DFT results

With transition-state theory on r2SCAN+rVV10, we obtain for the reaction O-H* + Ti(NMe2)4 → O-Ti(NMe2)3* + HNMe2 (Ti(NMe2)4 = tetrakis(dimethylamido)titanium) at a full inhibitor layer of bis(dimethylamino)dimethylsilane (bound by SiMe2(NMe2)2 + H* → SiC4H12N* + C2H7N; 2.1 per nm²) on a-SiO2 (4.1 OH/nm²) (in-plane cell area 1.45 nm², pressure of the gas 10 Pa) (remark: not checked against measurements; an unconfirmed saddle; one patch of a glass that a learned potential made; the slab has a lower form; with estimated vibrations) a log10 of the net turnover frequency in s⁻¹ at 150 °C, neglecting competing reactions of -1.8, a log10 of the net turnover frequency in s⁻¹ at 250 °C, neglecting competing reactions of -2.1 and a log10 of the net turnover frequency in s⁻¹ at 350 °C, neglecting competing reactions of -2.4.